First-principles data

formation of Si(OCH2)(OCH3)3 and NH3 from Si(OCH3)4 and NH2 via gas-phase abstraction / ωB97X-D3(BJ) / newly formed N–H bond distance in product 2 1.01 Å / MBO of the newly formed N–H bond in product 2 1.00 / Hirshfeld partial charge q(N) in the second product -0.33 e